DFT results

Compound & Symmetry & Case & Method & Remark & Result \\
\hline
Sn4GeSi9 & Cm & neutral Si vacancy (site 8 of 9), 42-atom cell & PBEsol & doubtful: a label or description may not fit the structure that was computed & average DOS within approximately ±0.4 eV of the Fermi level 0.186 states/eV per atom \\
Cs$_2$NiCl$_5$ (100) surface & I4mm & 7.2 Å film & PBEsol & - & magnetic moment per atom 0.1 μ_B/atom \\
Ba$_2$AlSiP (010) surface & P2$_1$/m & 4.3 Å film & HSE12 & - & calculated direct band gap 0.927 eV \\
InGa$_4$N$_2$As$_3$ (11$\bar{2}$0) surface & R3m & 7.4 Å film & HSE06 & - & IP 5.3 eV \\